Task: estimate the HSE03 result for InMg6Sn (P4/mmm) (remark: without LO-TO splitting).
Answer: top zone-centre optical mode 238 cm-1